Task: estimate the DFT-r2SCAN result for an interstitial Mn atom in amorphous hydrogenated silicon nitride, a-SiN:H, containing 20 at.% H (charge state 0, ground-state site in each structural model, averaged over models) (remark: this method missed its lab check; the glass is a bond-switching model; the guest binds to a flaw of the glass in some cells).
Answer: shortest interatomic distance from Mn 1.86 Å